Compound & Symmetry & Case & Functional & Remark & Result \\
\hline
ordered TaW$_{0.5}$Mo$_{0.5}$Se$_{4}$ & P3m1 & $\mathrm{P_{Se}}$ defect (site 1 of 8), 1/24 substitution & r2SCAN+D3(BJ) & - & DOS within ~0.4 eV of E$_{F}$ 0.337 states/eV per atom \\
tetragonal SrCuO$_{2}$ & - & $\mathrm{N_{O}}$ defect, 1/16 substitution & DFT (r2SCAN) & - & substitution energy 4.70 eV \\
CaY2Te3 & P-3m1 & neutral Te-on-Ca antisite, 24-atom cell & DFT (r2SCAN) & - & DOS within ~0.4 eV of E$_{F}$ 0.364 states/eV per atom \\
Rh$_{3}$Cu & C2/m & neutral $\mathrm{Va_{Cu}}$ defect, supercell size: 32 atoms, chemical potential limit: Cu-rich & DFT (PBEsol) & - & formation energy E$_{f}$ 1.72 eV \\
HfZrCS & P$\bar{6}$m2 & neutral $\mathrm{Va_{S}}$ defect (next to 6 Zr), vs. pure elements, 32 atoms/cell & MACE-MPA-0 (machine-learned potential) & - & formation energy E$_{f}$ 4.01 eV \\
ordered Mg$_{0.2}$Cd$_{0.4}$Zn$_{0.4}$O & Cm & $\mathrm{Al_{Cd}}$ defect (site 1 of 2), 1/10 substitution & DFT (r2SCAN) & - & length of lattice vector a 11.09 Å; b 3.341 Å; unit-cell parameter c 8.217 Å; average distance from the dopant site to its 4 nearest neighbors 1.796 Å; ΔV/V (per-atom volumes) -1.563 % \\
Zr5CoPb3 & P63/mcm & Cu substituting for Co, 1 in 4 & r2SCAN+rVV10 & - & DOS within ~0.4 eV of E$_{F}$ 0.819 states/eV per atom \\
Ca$_{3}$Mg$_{2}$Ga & Cmmm & (100) face, 8.0 Å thick film & DFT (PBEsol) & - & DOS within ~0.2 eV of E$_{F}$ 0.895 states/eV per atom \\
triclinic CuWO4 & P-1 & Ir substituting for Cu, 1 in 4 & HISS & not the ground state & M$_{tot}$ per cell 2 μ_B; largest local spin magnetic moment μ$_{spin}$ 0.843 μ_B \\
ScRh2Si2 & I4/mmm & - & DFT (r2SCAN) & - & formation energy per atom -1.09 eV/atom \\
Sr$_{6}$CuAg$_{5}$Zn$_{6}$ & P$\bar{6}$2m & - & r2SCAN+D3(BJ) & - & DOS within ~0.4 eV of E$_{F}$ 0.601 states/eV per atom; energy of mixing ΔE$_{mix}$ (reference states: SrAgZn and SrCuZn, both in space group P$\bar{6}$2m) -6.340 meV/atom \\
Pb$_{3}$SeTe$_{2}$ & Pmmn & - & SG4 & doubtful: it includes the strain energy of another functional's geometry & formation energy per atom -0.39 eV/atom \\